Simulation summary

We ran r²SCAN on Ho<sub>2</sub>In<sub>3</sub> (P4/m) and found that its formation energy from the elements is -0.55 eV per atom. We ran r²SCAN on LaYAl<sub>2</sub>O<sub>6</sub> (Imm2) and found that its formation energy from the elements is -3.60 eV per atom. When ZnInGeN<sub>3</sub> (Cc) is calculated with r²SCAN, the formation energy from the elements is -0.21 eV per atom. When ScSbSe<sub>2</sub> (C2/m) is calculated with r²SCAN+rVV10, the formation energy from the elements is -1.23 eV per atom. We ran HSE06+D3 on CdTe (Pbam) and found that its formation energy from the elements is -0.44 eV per atom. As measured, CdTe (zincblende, F-43m) has a formation enthalpy of -100.8 kJ/mol (300 K). When Y<sub>2</sub>MgPdO<sub>5</sub> (P2/c) is calculated with r²SCAN, the formation energy from the elements is -2.84 eV per atom. When ZnAu<sub>3</sub>GaSe<sub>4</sub> (P2) is calculated with r²SCAN+rVV10, the formation energy from the elements is -0.26 eV per atom. When LaSc<sub>3</sub>Si<sub>3</sub> (Cc) is calculated with r²SCAN, the formation energy from the elements is -0.80 eV per atom. We ran r²SCAN on Zr<sub>4</sub>TaB<sub>2</sub> (P6<sub>3</sub>/mmc) and found that its formation energy from the elements is -0.37 eV per atom. We ran r²SCAN+rVV10 on Hf<sub>2</sub>O<sub>3</sub>Se (P2<sub>1</sub>/m) and found that its formation energy from the elements is -3.04 eV per atom. When Sb<sub>2</sub>F<sub>5</sub> (P2<sub>1</sub>) is calculated with r²SCAN+rVV10, the formation energy from the elements is -2.33 eV per atom. When barium cuprate (BaCuO<sub>2</sub>) (C2) is calculated with r²SCAN+U+rVV10, the formation energy from the elements is -1.64 eV per atom. When Cu<sub>3</sub>MoO<sub>3</sub> (C2/m) is calculated with r²SCAN, the formation energy from the elements is -1.14 eV per atom. We ran r²SCAN on Sr3Sn (Pm-3m) and found that its formation energy from the elements is -0.45 eV per atom. When Ti<sub>8</sub>Ta<sub>18</sub>Mn (Im-3m) is calculated with r²SCAN, the formation energy from the elements is 0.05 eV per atom. We ran r²SCAN+U on Lu4Cu4Mn3FeSc4O20 (Pm) and found that its formation energy from the elements is -2.83 eV per atom.